r2SCAN+rVV10 on rescaled r2SCAN geometries run on W (space group Im-3m), P trapped at a vacancy (remark: not checked against measurements) finished: log₁₀ c_v for 50% P trapping at 100 °C (c_v in vacancies per host atom) = -112.2, log₁₀ c_v for 50% P trapping at 400 °C (c_v in vacancies per host atom) = -62.7, log₁₀ c_v for 50% P trapping at 800 °C (c_v in vacancies per host atom) = -39.7